SnGe (R3m) was studied in PBEsol, where its ΔE_f equals 0.1 eV per atom. A (11-20)-oriented surface of lanthanum yttrium oxide (LaYO3) (P3m1) (5.7 Å thick layer) was studied in HSE06@PBE, where its computed band gap equals 3.9 eV. the Hf2CoCuGe2 (11-20) surface (R3m) (8.2 Å thick layer) was studied in r2SCAN (remark: doubtful: it includes the strain energy of another functional's geometry), where its surface energy γ equals 2.2 J m⁻². the orthorhombic copper germanium selenide (010) surface (17.8 Å thick layer) was studied in r2SCAN (remark: doubtful: it includes the strain energy of another functional's geometry), where its surface energy γ equals 0.3 J m⁻². Within LDA, PdCoPt3Ni3 (P-4m2) is found to have a density of states within about 0.4 eV of the Fermi energy of 1.307 states/eV per atom, a near-E_F spin polarization of -42.20 % and a largest on-site spin moment of 1.955 μB. the Cd4S3Se (11-20) surface (P3m1) (8.5 Å thick layer) was studied in AM05, where its E_vac − E_CBM equals 4.1 eV. the ferroelectric lithium tantalate (11-20) surface (10.3 Å thick layer) was studied in PBEsol, where its E_vac − E_CBM equals 3.3 eV. The point defect Ti(Ga) in silver gallium telluride (AgGaTe2) (I-42d) (substituted fraction x = 1/8) was studied in PBEsol, where its energy of substitution equals 0.1 eV.